Simulation summary

HgGeO3 (R-3c, No. 167) by DFT (PBEsol) → θ_D from the mean sound velocity 457.6 K